crystal & symmetry & system & method & remark & result \\
\hline
Co6BSi2 & P-62m & - & hybrid DFT (HSE06) & doubtful: the run may have ended in a false, metastable or unconverged electronic or spin state & N(E) within ~0.4 eV of E_F 0.292 states/eV per atom; spin polarisation near the Fermi level -52.75 % \\
In5S8 & I-4m2 & - & DFT (r2SCAN) & - & N(E) within ~0.4 eV of E_F 0.713 states/eV per atom \\
GdAgSi & P-62m, No. 189 & point defect Hf_Gd, substitution level 1/9 & DFT (r2SCAN) & - & N(E) within ~0.4 eV of E_F 0.224 states/eV per atom; spin polarisation near the Fermi level 28.38 %; total spin magnetic moment of the cell 56.78 μB; largest local magnetic moment (spin contribution) 7.125 μB \\
Hf3CuZn8 & Cm & neutral Zn vacancy (site 1 of 4), 36-atom cell & DFT (r2SCAN) & - & N(E) within ~0.4 eV of E_F 0.563 states/eV per atom \\
Nb2IrSi2 & C2/m, No. 12 & - & optB88-vdW & - & N(E) within ~0.4 eV of E_F 0.490 states/eV per atom \\
Ag2CuSnSe4 & I-42m, No. 121 & neutral point defect Ag_Sn, 32 atoms/cell & mBEEF & - & N(E) within ~0.4 eV of E_F 0.575 states/eV per atom \\
PtNiGe2 & P21/m, No. 11 & point defect Au_Pt, x_Au = 12.5% & hybrid DFT (HSE06) & - & N(E) within ~0.4 eV of E_F 0.271 states/eV per atom \\
Co3Cu4 & R3m, No. 160 & point defect Au_Cu (site 3 of 4), x_Au = 25% & optB86b-vdW & - & N(E) within ~0.4 eV of E_F 0.789 states/eV per atom; spin polarisation near the Fermi level -57.54 %; total spin magnetic moment of the cell 4.728 μB; largest local magnetic moment (spin contribution) 1.622 μB \\
ZrNbAlC & P63mc & Ga substituting for Al, 1 in 8 & hybrid DFT (HSE06) & - & N(E) within ~0.4 eV of E_F 0.265 states/eV per atom \\
Ru2NiAgAl6 & C2, No. 5 & point defect Zn_Al (site 4 of 6), substitution level 1/18 & hybrid DFT (HSE06) & - & N(E) within ~0.4 eV of E_F 0.175 states/eV per atom \\
Y6Se2S3 & C2/m, No. 12 & point defect Hf_Y (next to 6 S), substitution level 1/18 & DFT (PBEsol) & - & N(E) within ~0.4 eV of E_F 0.611 states/eV per atom \\
Ca2RhNi3Sb4 & P-4m2, No. 115 & neutral point defect Sb_Ca, 30 atoms/cell & DFT (PBEsol) & - & N(E) within ~0.4 eV of E_F 0.564 states/eV per atom \\
ScRh6Ga5 & C2/m, No. 12 & point defect Zn_Ga (site 3 of 3), substitution level 1/15 & DFT (PBEsol) & - & N(E) within ~0.4 eV of E_F 0.323 states/eV per atom \\
LaAu5Ga2Sn & P4/mmm, No. 123 & point defect Zn_Ga, substitution level 1/8 & SCAN+rVV10 & - & N(E) within ~0.4 eV of E_F 0.381 states/eV per atom \\
Sr2Cu3Ga4Ge & P-4m2, No. 115 & point defect Si_Ga (site 1 of 3), x_Si = 25% & DFT (r2SCAN) & - & N(E) within ~0.4 eV of E_F 0.310 states/eV per atom \\
Ca2LaIn9 & P4/mmm & - & hybrid DFT (HSE06) & - & N(E) within ~0.4 eV of E_F 0.423 states/eV per atom \\
ScPt7 & Fm-3m, No. 225 & point defect Au_Pt (next to 10 Pt and 2 Sc), substitution level 1/28 & DFT (PBEsol) & - & N(E) within ~0.4 eV of E_F 0.923 states/eV per atom \\
IrO2 & Pa-3, No. 205 & - & OFR2 & - & N(E) within ~0.4 eV of E_F 0.621 states/eV per atom \\
MnFe2Co4Pd2 & P3m1, No. 156 & point defect Ga_Co (next to 9 Co and 3 Pd), x_Ga = 25% & vdW-DF-C09 & - & N(E) within ~0.4 eV of E_F 1.125 states/eV per atom; spin polarisation near the Fermi level -27.74 %; total spin magnetic moment of the cell 11.98 μB; largest local magnetic moment (spin contribution) 2.790 μB \\
H-phase Ti2AlN & - & - & rMS-RPBEl & - & N(E) within ~0.4 eV of E_F 0.421 states/eV per atom \\
Y2Ga3Al3 & R-3m, No. 166 & neutral point defect Y_Ga, 32 atoms/cell & DFT (r2SCAN) & - & N(E) within ~0.4 eV of E_F 0.351 states/eV per atom \\
famatinite-type Cu3AsSe4 & - & vanadium-for-Cu substitution (site 2 of 2), x_V = 16.7% & DFT-LDA & - & N(E) within ~0.4 eV of E_F 0.363 states/eV per atom \\
La2Ir3AgGa4 & P-4m2, No. 115 & neutral point defect La_Ga (site 2 of 3), 30 atoms/cell & DFT (r2SCAN) & - & N(E) within ~0.4 eV of E_F 0.583 states/eV per atom \\
WPt2 & Immm & - & DFT-LDA & - & N(E) within ~0.4 eV of E_F 0.522 states/eV per atom \\